When the etch step F2(g) → F (on a further Si) + F (on its neighbour Ge and a further Si), with the surface's Ge-Si parted (the first reaction of F2 near the Si-Ge dimer bond of (*Ge)2(*GeF)SiF; Ge in place of three of the site's Si neighbours) on Si(100)-(2×1), with one F on each dimer atom (1.18 nm² cell) is calculated with r2SCAN+rVV10, the ΔZPE of activation from the adsorbed state is -0.02 eV, the zero-point correction to the apparent activation barrier, measured from the separated reactants is 0.00 eV, the change in zero-point energy on adsorption, before reaction is 0.03 eV and the zero-point energy correction to the reaction energy, from separated reactants to product is 0.05 eV.
When the etch step (*Si)2(*SiH)GeF + HF(g) + H2O(g) → (*Si)(*SiH)GeF2 + *SiH + H2O(g) (HF breaking the Ge-Si back bond, with H2O as the proton's relay) on (100)-(2×1) Si₀.₅Ge₀.₅ with one H on each dimer atom (initial bond lengths at one Ge site: Ge–F 1.76 Å, Ge–Si 2.40, 2.41, 2.45 Å, cell area 1.22 nm²) is calculated with r2SCAN+rVV10 (remark: one random arrangement of the alloy; other bonds change too), the ΔZPE of activation from the adsorbed state is -0.13 eV, the zero-point correction to the apparent activation barrier, measured from the separated reactants is 0.04 eV and the ZPE correction to the reaction energy (separated reactants → separated products) is 0.01 eV.
When the etch step (*O)2SiF2 + COF2(g) → (*O)SiF3 + *OCOF (COF2 breaking the Si-O back bond; once the site has reacted with 1 HF) on hydroxylated (101) face of α-cristobalite (SiO₂) bearing 4.9 Q³ silanols per nm² (1.63 nm² supercell) is calculated with r2SCAN+rVV10, the ZPE correction to Ea (adsorbed state → TS) is -0.03 eV, the ZPE(TS) − ZPE(separated reactants) is 0.01 eV, the vibrational zero-point correction to ΔE_ads of the unreacted molecule is 0.03 eV and the ZPE correction to the reaction energy (separated reactants → product) is 0.05 eV.